First-principles data

| Compound | Functional | Remark | Result |
|---|---|---|---|
| Pm-3m LaMg(100)/P-4m2 CdZnTe2(001) [zincblende (100)] | r²SCAN+rVV10 | this method failed a lab check: work of separation | W_sep 1.96 J m-2 |
| film of W(110) on scheelite-type PbWO4(101) | r²SCAN+rVV10 | this method failed a lab check: a work of adhesion's change between two substrates | W_sep 0.95 J m-2; work of adhesion (limited to the metal's work of cohesion) 0.95 J m-2; wetting angle θ 139 ° |
| a-Zn0.9Sc0.1O1.05–4H-SiC interface | r²SCAN with hybrid band edges | a learned potential made the glass | hole injection barrier 1.783 eV |
| R-3c AlF3(0001)/P63/mmc GaS(0001) | r²SCAN+rVV10 with HSE06 band edges | - | Ev(AlF3) - Ev(GaS) -8.42 eV; Ec(AlF3) - Ec(GaS) 0.04 eV |
| interface between Ni3Ge and AlSb(001) | DFT (r2SCAN) | - | specific interfacial energy 0.90 J m-2 |
| amorphous Si1O1.22N0.52 on Ga2AsSb | dielectric-dependent PBE0 | a learned potential made the glass; this method failed its lab check | calculated band gap of the dielectric 6.575 eV |
| P-6m2 TaN(10-10)/Im-3m W(100) | r²SCAN+rVV10 | - | W_sep 3.72 J m-2; shortest nearest-neighbor distance across the interface 2.03 Å; contact potential across the interface 1.12 eV |
| Pm-3m Ni3Ge(111)/P63/mmc Ti(0001) | r²SCAN+rVV10 | - | W_sep 4.92 J m-2; shortest nearest-neighbor distance across the interface 2.36 Å; contact potential across the interface 0.29 eV |
| Fm-3m Co2FeAl(110)/P-4m2 AlInP2(100) [zincblende (110)] | r²SCAN+rVV10 | - | shortest nearest-neighbor distance across the interface 2.30 Å; interface dipole 0.22 eV |
| PbHfO3/PbSnO3 on PbHfO3(001) | a dielectric-dependent hybrid with spin–orbit coupling | - | Ev(PbHfO3) - Ev(PbSnO3) 0.337 eV; calculated band gap of PbHfO3 3.484 eV; calculated band gap of PbSnO3 3.027 eV |
| I4/mcm W2B(001)/R-3 La4Ti3O12(10-14) | r²SCAN+rVV10 | - | shortest nearest-neighbor distance across the interface 1.97 Å; interface dipole 2.79 eV |
| a-ZrO2/crystalline V3Nb interface, interfacial oxygen 7 nm⁻² | DFT (r2SCAN) | a learned potential made the glass | Φm of the separated electrode 5.216 eV; unrelaxed work of separation 3.698 J m-2 |